crystal	method	remark	result
HCHO adsorbate on Al-terminated γ-TiAl (110)	rev-vdW-DF2	-	zero-point energy change on adsorption 0.09 eV; net Bader charge on the adsorbate -1.60 e; work function change on adsorption (one adsorbate per 1.37 nm²) -0.18 eV; highest harmonic wavenumber of the adsorbate 2963 cm-1
SiI3CH3 adsorbed on the Si-terminated NbSi2(10-12) surface	rev-vdW-DF2	an adsorbed state has a lower form, perhaps behind a barrier	zero-point energy change on adsorption 0.01 eV; net Bader charge on the adsorbate 0.02 e; work function change on adsorption (one adsorbate per 1.53 nm²) -0.89 eV; highest harmonic wavenumber of the adsorbate 3037 cm-1